BeZnTe₂ [No. 156] by PBEsol+D3(BJ) -> electron band mass 0.36 m_0
NiGeO₃(0001) surface [No. 148], 4.5 Å slab by LDA+U+SOC -> largest atomic spin magnetic moment 1.735 μB, magnitude of the largest atomic orbital magnetic moment 0.163 μB
Hf₂W₄Mo₂Si₁₅As [No. 38] by r²SCAN-L -> density of states within about 0.4 eV of the Fermi energy 0.275 states/eV per atom
MgMoRh₂ [No. 123], substitutional Cd impurity at the Mg site, sublattice concentration 1/8 by GAM -> density of states within about 0.4 eV of the Fermi energy 0.736 states/eV per atom